DFT results

Task: estimate the CCSD(T)//ωB97X-D3(BJ) result for the gas-phase dissociative ionization e⁻ + GaMe(vinyl) → Ga(vinyl)⁺ + CH3 + 2 e⁻ (remark: not checked against measurements).
Answer: thermochemical threshold energy at 0 K 9.33 eV

Task: estimate the r²SCAN-D4//ωB97X-D3(BJ) result for the gas-phase dissociative electron attachment e⁻ + CuF2 → CuF + F⁻ (remark: not checked against measurements).
Answer: thermochemical threshold energy at 0 K 0.74 eV

Q: What does PBE0-D3(BJ)//ωB97X-D3(BJ) give for dissociative ionization of gas-phase C2H2 by electron impact to give C2H⁺ + H + 2e⁻ (parent molecule: acetylene)?
A: The thermochemical threshold energy at 0 K is 17.05 eV.

Q: What does r²SCAN-D4//ωB97X-D3(BJ) give for the gas-phase ion-pair formation e⁻ + SnF4(NCMe) → SnF3(NCMe)⁺ + F⁻ + e⁻ (NCMe: acetonitrile) (remark: not checked against measurements)?
A: The thermochemical threshold energy at 0 K is 8.86 eV.

Q: What does PBE0-D3(BJ)//ωB97X-D3(BJ) give for the production of CH2⁻ plus CH3 by dissociative attachment of a free electron to vapor-phase C2H5 (parent molecule: ethyl radical) (remark: not checked against measurements)?
A: The thermochemical threshold energy at 0 K is 3.71 eV.

Q: What does PBE0-D3(BJ)//ωB97X-D3(BJ) give for the gas-phase dissociative ionization e⁻ + TiCl3(NC4H8) → TiCl3 + NC4H8⁺ (rearranged) + 2 e⁻ (ligand: pyrrolidino) (remark: not checked against measurements)?
A: The thermochemical threshold energy at 0 K is 8.28 eV.

Q: What does PBE0-D3(BJ)//ωB97X-D3(BJ) give for the gas-phase dissociative electron attachment e⁻ + TiBr4 → TiBr3 + Br⁻ (remark: not checked against measurements)?
A: The thermochemical threshold energy at 0 K is -0.11 eV.

Task: estimate the B2GP-PLYP-D3(BJ)//ωB97X-D3(BJ) result for the gas-phase dissociative electron attachment e⁻ + Zr(CH2tBu)Cl3 → ZrCl3 + CH2tBu⁻ (remark: not checked against measurements).
Answer: thermochemical threshold energy at 0 K 2.93 eV

Task: estimate the r²SCAN-D4//ωB97X-D3(BJ) result for the gas-phase dissociative electron attachment e⁻ + NbO(OMe) → NbO⁻ + OCH3 (remark: not checked against measurements).
Answer: thermochemical threshold energy at 0 K 3.21 eV

Task: estimate the CCSD(T)//ωB97X-D3(BJ) result for the gas-phase dissociative electron attachment e⁻ + AsOF3 → AsOF2⁻ + F (remark: not checked against measurements).
Answer: thermochemical threshold energy at 0 K 0.47 eV

Task: estimate the PBE0-D3(BJ)//ωB97X-D3(BJ) result for the gas-phase dissociative ionization e⁻ + Zr(OtBu)2 → Zr(OtBu)⁺ + OtBu + 2 e⁻ (remark: not checked against measurements).
Answer: thermochemical threshold energy at 0 K 10.61 eV

Q: What does B2GP-PLYP-D3(BJ)//ωB97X-D3(BJ) give for the gas-phase dissociative ionization e⁻ + S(OH)(OiPr) → S(OiPr)⁺ + OH + 2 e⁻ (remark: not checked against measurements)?
A: The thermochemical threshold energy at 0 K is 11.31 eV.